Q: What does optB86b-vdW give for neutral interstitial hydrogen in TiSn$_{2}$PtS$_{8}$ in P2/m (periodic cell with 24 atoms)?
A: The near-Fermi-level density of states (DOS, window half-width ≈ 0.4 eV) is 0.149 states/eV per atom.

Task: estimate the r2SCAN0 result for a chromium substitutional on cobalt in monoclinic Pb$_{2}$CoTeO$_{6}$ in C2/m (site fraction 1/4) (remark: doubtful).
Answer: calculated maximum gap around the Fermi energy 2.412 eV

Task: estimate the HSE result for Cu substituting for Rh (next to 7 Mg, 6 Rh and 1 V) in Mg3VRh4 in R-3m (1 in 16).
Answer: near-Fermi-level density of states (DOS, window half-width ≈ 0.4 eV) 0.325 states/eV per atom

Task: estimate the PET-MAD-S 1.6 (machine-learned potential) result for Ru2GeSi in P21.
Answer: bulk modulus B$_{0}$ 156 GPa

Q: What does GGA-PBEsol give for Bi$_{2}$SOTe in I$\bar{4}$m2?
A: The mixing energy relative to Bi$_{2}$O$_{2}$Te and Bi$_{2}$S$_{2}$Te in the I4/mmm structure is 180.3 meV atom⁻¹.

Q: What does HSE give for a neutral indium-site vacancy in AuIn in P2$_{1}$/m (periodic cell with 24 atoms)?
A: The near-Fermi-level density of states (DOS, window half-width ≈ 0.4 eV) is 0.291 states/eV per atom.

Task: estimate the vdW-DF2 result for Mg2Pd5Al in Pbam.
Answer: near-Fermi-level density of states (DOS, window half-width ≈ 0.4 eV) 0.233 states/eV per atom

Task: estimate the GGA-PBEsol result for neutral interstitial lithium in NaLiY$_{2}$F$_{8}$ in Cmcm (periodic cell with 24 atoms) (remark: doubtful: two programs disagree under PBEsol).
Answer: calculated maximum gap around the Fermi energy 5.953 eV and calculated HOMO-LUMO gap 0.416 eV

Task: estimate the HSE result for Li substituting for Pb in PbBiO2F in P21/m (1 in 6) (remark: doubtful: it includes the strain energy of another functional's geometry).
Answer: substitution energy 0.33 eV

Task: estimate the r²SCAN result for ZrTi$_{2}$Co$_{6}$P$_{6}$ in Fmmm.
Answer: formation energy -0.82 eV/atom

Task: estimate the GGA-PBEsol result for RuPtNi$_{2}$Al$_{2}$(110) surface in P4mm (3.9 Å thick film).
Answer: work function 4.91 eV

Task: estimate the BEEF-vdW result for a neutral tellurium-on-gallium antisite in Ga$_{2}$Te$_{5}$ in C2/m (35-atom cell, Te-rich growth conditions) (remark: doubtful: it includes the strain energy of another functional's geometry).
Answer: E$_{f}$ 1.19 eV